the aqueous half-reaction [Sn(HPO4)(OH)4(H2O)]²⁻ + 2 H⁺ + 2 e⁻ ⇌ [Sn(HPO4)(OH)2]²⁻ + 3 H2O, ligand, in any protonation state: phosphate by PBE0-D3(BJ)/SMD//B3LYP-D4 with no outer waters (remark: the same calculation in ωB97M-V/SMD missed its lab check; the method's mean absolute error on like measurements is 0.38 V) -> E° vs SHE 0.23 V
amorphous-phase HfO2, one Kr atom, diffusion bottleneck in one simulation cell, ring of 6 Hf + 6 O, center 0.51 Å from the nearest unperturbed host atom, closest contact d(Kr–Hf) = 2.55 Å by r2SCAN+rVV10 (remark: a learned potential made the glass; bonds of the glass change; one of the path's saddles is unconfirmed, so the barrier may be too low; a lower path may be missing) -> length of the activated jump 1.8 angstrom, maximum displacement of any glass atom between the initial and final states of the hop 2.8 angstrom, activation energy for that single hop out of the shallower well (coarser computational settings) 1.91 eV, energy barrier for that single jump from its lower-energy side at coarser settings 2.18 eV
cubic yttria (Ia-3, no. 206), silicon replacing yttrium, charge -1, on the Y site with 6 O at 2.25 to 2.33 Å, atom: Y with 6 O at 2.25 to 2.47 Å and 1 Si at 2.90 Å, 2.9 Å from the defect by DFT-r2SCAN -> Y Bader charge q (ground state) 2.14 e, Bader charge difference Δq of Y (defective minus pristine crystal) -0.07 e
tetragonal (P42/nmc) ZrO2 with Gd on 6.25% of the cation sites and compensating vacancies on 1.56% of the O sites, stress-free, one quasi-random Zr30Gd2O63 cell by r2SCAN+rVV10 (remark: not checked against measurements) -> shortest edge length of the pseudo-cubic unit cell 5.102 angstrom, second-longest pseudocubic lattice parameter 5.110 angstrom, length of the longest pseudocubic cell edge 5.187 angstrom
SiH4 adsorbate on a substrate-free WS2 monolayer, adsorbed without dissociation, 0.72/nm² by r2SCAN+rVV10 -> shortest nonbonded Si···S distance between adsorbate Si and surface S 3.46 angstrom, largest change in silicon-hydrogen bond length on adsorption 0.002 angstrom
α-quartz silica, oxygen vacancy defect, most stable configuration of each charge state by DFT-r2SCAN (remark: not checked against measurements) -> E(2+/0) - E_VBM 1.63 eV, pressure coefficient of the energy separation from the VBM up to the (+2/0) level -16 meV/GPa, pressure coefficient of EC − ε(+2/0) 109 meV/GPa
the gas-phase reaction [Sc(SiMe3)3]2 → 2 Sc(SiMe3)3 by ωB97M(2)//PBE0-D3(BJ) (remark: not checked against measurements) -> dissociation enthalpy ΔH at 298 K 379.8 kJ mol⁻¹
4H-silicon carbide, tin replacing carbon, 2b site, CN = 4 (Si), d_avg = 1.88 Å by DD-RSH-CAM (remark: a charge may not be stable) -> highest stable defect charge state 3 e
D022 TaPd3, relaxed using the r2SCAN functional by r2SCAN + spin-orbit coupling -> resistivity–mean free path product for transport along a, constant-λ approximation 14.0 ×10⁻¹⁶ Ω m², (ρ₀λ)_c, constant mean free path 18.8 ×10⁻¹⁶ Ω m², ρλ product (constant mean free path, from the direction-averaged conductivity) 15.3 ×10⁻¹⁶ Ω m²
alpha-gallium nitride, pair made of a hydrogen interstitial and aluminum replacing gallium, most stable configuration of each charge state by DD-r2SCAN (remark: not checked against measurements) -> Ω_rel for q = -1 with EF at the valence-band maximum 1.7 Å3, charge-state -1 relaxation volume, Fermi level pinned to the conduction band edge -4.3 Å3, dE_f/dε_∥ ((001) biaxial strain, tension positive, charge state -1, EF = E_VBM) 32 meV/%, strain sensitivity of the defect formation energy under [100] uniaxial tensile stress, signed minimum over orientations (q = -1, Fermi level at VBM) 3 meV/%, maximum strain derivative of the defect formation energy over orientations, uniaxial tension along [100], charge state -1, Fermi level at the VBM 14 meV/%
wurtzite-type AlN with boron substituted on 4.17% of the cation sites, (0001) film, εxx = εyy = 0%, single SQS cell (Al46B2N48), single ferroelectric domain by DFT-PBEsol (remark: not checked against measurements) -> C11 386 GPa, C12 138 GPa, C13 109 GPa, C33 362 GPa, C44 114 GPa
clean NiAl(110), Cl atom (bonded to Al of the surface; one of 2 alike) of reacted SnCl4 (split into Cl3Sn (on Al and Ni) and Cl (on Al and Ni)), areal coverage of 1.08 per square nanometer by RPBE ΔSCF on r2SCAN+rVV10 geometries (remark: not checked against measurements; other products may be lower) -> ΔEB(Cl 2p3/2) relative to Sn-bonded Cl in SnCl4 gas with the surface's pre-adsorption work function added -3.39 eV
the reaction Cu(CH3C(O)CHC(CH2)O)(acac)* → Cu(acac)* + CH3C(O)CHC(CH2)O* on Cu(111), acac: acetylacetonate by harmonic transition-state theory on optB88-vdW//rev-vdW-DF2 (remark: the same calculation in rev-vdW-DF2 missed its lab check on barriers) -> log10 of the forward rate constant in s⁻¹ at 200 °C 7.0, log10 of the forward rate constant in s⁻¹ at 300 °C 7.9, log10 of the forward rate constant in s⁻¹ at 400 °C 8.5, log10 of the reverse reaction rate per site in s⁻¹ at unit coverages and 300 °C 10.9
surface reaction Si2H6_ads → SiH3SiH2_ads + H_ads on Ru(0001) with 11.8 × 10¹⁴ cm⁻² of preadsorbed Si, supercell area of 1.02 nm² by harmonic transition-state theory on optB88-vdW//rev-vdW-DF2 (remark: the same calculation in rev-vdW-DF2 missed its lab check on clean surfaces' barriers; the layer has a lower arrangement that the search missed) -> log10 of the forward rate constant in s⁻¹ at 200 °C 9.7, log10 of the forward rate constant in s⁻¹ at 300 °C 10.0, log10 of the forward rate constant in s⁻¹ at 400 °C 10.3, common logarithm of the reaction probability per molecule striking the surface from the gas at 300 °C -1.5
bare TiN(100), reaction [C2H5O]* + MoCl5 → Cl* + [C2H5O]MoCl4 at a full inhibitor layer of ethanol (bound by EtOH → C2H5O* + ½ H2; 6.7 per nm²), 1.78 nm² cell by optB88-vdW//r2SCAN+rVV10 (remark: not checked against measurements; from a constrained structure, not a true saddle; the adsorbed precursor is ionized, so this holds only at about one per cell) -> energy barrier with respect to the adsorbed state 2.10 eV
polar orthorhombic (space group No. 29) Hf0.5Zr0.5O2 with Al on 6.25% of cation sites, compensating V_O on 1.56% and uncompensated V_O on 1.56% of O sites, unstressed, one Hf15Zr15Al2O62 SQS, uniform polarization inversion, polar → tetragonal → reversed polar by r2SCAN+rVV10 (remark: not checked against measurements; the tetragonal structure is distorted) -> barrier height for polarization switching 62.9 meV per formula unit, E_reversed − E_initial (dopants fixed in place) 54.9 meV per formula unit, spontaneous polarisation along c, taken as half the switched charge 49.9 μC/cm²
gaseous GeHBr, name: bromogermylene by binary-encounter-Bethe (BEB) theory on Hartree-Fock orbitals with an ωB97M-V threshold (remark: not checked against measurements) -> Maxwellian EII rate coefficient at kT_e = 2 eV 3.9e-16 m³/s, Maxwellian EII rate coefficient at kT_e = 3 eV 2.9e-15 m³/s, Maxwellian EII rate coefficient at kT_e = 5 eV 1.7e-14 m³/s, Maxwellian EII rate coefficient at kT_e = 10 eV 7.3e-14 m³/s
gaseous GaH2(NEt2), name: (diethylamido)dihydridogallium by B2GP-PLYP-D3(BJ)//ωB97X-D3(BJ) -> vertical ionization energy 8.16 eV
amorphous SiO_x network with stoichiometry x = 1.5 (represented by Si44O66), reaction Si-Si + H2O → Si-OH + H-Si of one molecule with one Si-Si bond, at one 2.41 Å bond picked for a low transition state, with the attacked Si bonded to 2 O and 2 Si, and the leaving Si to 4 Si at angles of 97°, 118° and 121° to the bond by r2SCAN+rVV10 (remark: barely checked against measurements; the glass is a bond-switching model; probably about 0.2 eV too low, to judge by coupled cluster on molecules) -> TS energy (relative to the isolated molecule and bare glass) 1.12 eV, energy barrier relative to the most stable pre-reaction complex at the bond 1.22 eV
surface reaction MoO2Cl2_ads → MoOCl2_ads + O_ads on Mo(110) with 10.7 × 10¹⁴ cm⁻² of preadsorbed H, supercell area of 1.12 nm² by rev-vdW-DF2 (remark: this method missed its lab check on clean surfaces' barriers; the layer rearranges into a higher form than its reference, and a lower one may exist; it may split as it lands) -> intrinsic activation energy of the surface step, from the adsorbed reactant 0.26 eV
Al(NMe2)3 adsorbed on β-Si3N4(0001) with 6.0 NH2 and 6.0 NH per nm², coverage 0.67 per nm², intact by r2SCAN+rVV10 -> surface deformation energy 0.43 eV, E_def(adsorbate) 1.20 eV, ΔE_int of the deformed adsorbate and slab -3.02 eV, Ec^nl contribution to E_ads -0.58 eV
LaRh3Si2 (P6/mmm, no. 191), relaxed using the r2SCAN functional by r2SCAN + Boltzmann transport with a constant relaxation time (remark: this method missed its lab check on Hall coefficients for a constant mean free path; so anisotropic that a polycrystal's value can lie far from the mean) -> ordinary RH at 295 K (H ∥ a, low-field limit, negative if electron-like) 0.492 ×10⁻¹⁰ m³/C, low-field ordinary Hall coefficient RH at 295 K for B ∥ c -8.38 ×10⁻¹⁰ m³/C, ordinary RH at 295 K (low-field limit, directional average, negative if electron-like) -2.47 ×10⁻¹⁰ m³/C
interstitial H in amorphous In-Ga-O with an In/Ga atomic ratio of 1/5, number of atoms: 180, sample index: 6, Fermi level: CBM, reference: ½H2 by DFT-r2SCAN (remark: a learned potential made the glass; the activation energy is too high, to judge by measurements) -> E_f + Em (lowest formation energy, long-range migration barrier), q = +1 0.63 eV
amorphous In-Ga-Zn oxide (In:Ga:Zn = 3:1:1), mean spectrum of 8 random O atoms, defect-free, quenched sample 3, 1 eV broadening, energy scale calibrated to ZnO's measured peak by r2SCAN with a full core hole (remark: not checked against measurements; a learned potential made the glass) -> O K-edge XAS peak cross-section (1st of 2 peaks) 0.95 Mb, O K-edge XANES peak height (absolute cross section, 2nd of 2 peaks) 0.78 Mb